Computed values

orthorhombic Ba₃Al₂Si₂ (Immm, orthorhombic), +0.5% equibiaxial strain in (001) / LDA / density of states within about 0.2 eV of the Fermi level 0.475 states/eV per atom
trigonal TiNb₂MoN₄ (P3m1, trigonal) / PBE / density of states within about 0.2 eV of the Fermi level 0.393 states/eV per atom